Computed values

Q: What does DFT-PBEsol give for NaLi2P (Fm-3m) (remark: without LO-TO splitting)?
A: The ω$_{max}$(Γ) is 350 1/cm.